Task: estimate the r²SCAN+rVV10 result for Ba<sub>2</sub>PbO<sub>3</sub> in Cm, #8.
Answer: net magnetic moment 0.00 μB per atom

Task: estimate the r²SCAN+rVV10 result for Sc<sub>2</sub>Cr<sub>4</sub>InGa in R-3m, #166.
Answer: net magnetic moment 0.00 μB per atom

Task: estimate the DFT-r2SCAN result for Ag<sub>2</sub>BaSiTe<sub>4</sub> in I222, #23.
Answer: net magnetic moment 0.00 μB per atom

Q: What does r²SCAN+rVV10 give for Ca2TiS4 in Pnma?
A: The net magnetic moment is 0.00 μB per atom.

Task: estimate the DFT-r2SCAN result for IrBeSi in F-43m, #216.
Answer: net magnetic moment 0.00 μB per atom

Q: What does r²SCAN+rVV10 give for La<sub>3</sub>Th in P6<sub>3</sub>/mmc, #194?
A: The net magnetic moment is 0.00 μB per atom.

Q: What does rev-vdW-DF2 give for HgPSe2S in P-1?
A: The net magnetic moment is 0.00 μB per atom.

Task: estimate the DFT-r2SCAN result for Na2ThSb2 in P-3m1.
Answer: net magnetic moment 0.00 μB per atom

Q: What does DFT-r2SCAN give for AuTh<sub>2</sub>ON in I-4m2, #119?
A: The net magnetic moment is 0.00 μB per atom.

Q: What does DFT-r2SCAN give for CsPbBiS3 in P3m1?
A: The net magnetic moment is 0.00 μB per atom.

Q: What does r²SCAN+rVV10 give for CuP4S3Br in P-1?
A: The net magnetic moment is 0.00 μB per atom.

Q: What does r²SCAN+rVV10 give for HgGeSe<sub>3</sub> in C222, #21?
A: The net magnetic moment is 0.00 μB per atom.

Task: estimate the DFT-HSE06 result for Li<sub>3</sub>FeF<sub>6</sub> (trilithium hexafluoroferrate) in R3, #146.
Answer: net magnetic moment 0.00 μB per atom

Task: estimate the DFT-r2SCAN result for K<sub>6</sub>Cu<sub>2</sub>SnAs<sub>4</sub> in I222, #23.
Answer: net magnetic moment 0.00 μB per atom

Task: estimate the DFT-r2SCAN result for Ca2Pt2In in C2/c.
Answer: net magnetic moment 0.00 μB per atom

Task: estimate the DFT-r2SCAN result for RbMnSb in P4/nmm, #129.
Answer: net magnetic moment 0.00 μB per atom

Task: estimate the DFT-r2SCAN result for RuGa<sub>2</sub>Sn in P4<sub>2</sub>/mnm, #136.
Answer: net magnetic moment 0.00 μB per atom

Task: estimate the r²SCAN+rVV10 result for Li<sub>2</sub>Pb<sub>2</sub>Te<sub>3</sub> in Pnma, #62.
Answer: net magnetic moment 0.00 μB per atom

Q: What does r²SCAN+rVV10 give for TlSn<sub>2</sub>F<sub>7</sub> in P312, #149?
A: The net magnetic moment is 0.00 μB per atom.

Q: What does r²SCAN+rVV10 give for MgBiPo in R-3m?
A: The net magnetic moment is 0.00 μB per atom.

Task: estimate the r²SCAN+D4 result for YBi<sub>2</sub>O<sub>3</sub>Cl<sub>3</sub> in C2/m, #12.
Answer: net magnetic moment 0.00 μB per atom

Task: estimate the r²SCAN+rVV10 result for Ag<sub>3</sub>TeS<sub>3</sub>I in R3m, #160.
Answer: net magnetic moment 0.00 μB per atom

Task: estimate the DFT-PBEsol result for YPd2Al in Fm-3m.
Answer: net magnetic moment 0.00 μB per atom

Task: estimate the DFT-PBEsol result for LiNi<sub>2</sub>P<sub>2</sub> in I4/mmm, #139.
Answer: net magnetic moment 0.00 μB per atom